With DFT-PBEsol, we obtain for the band of the Ge-H stretch of GeH bonded to Ge and two Si (one mode per cell) at the reacting site after the step SiH4(g) → SiH3* + H* (at the two atoms of one dimer (bare Ge and bare Ge)) on otherwise H-covered Si(001)-2×1 (2.4 nm² cell) (remark: the product may have lower forms) a bond length averaged over the stretching bonds of 1.547 Å.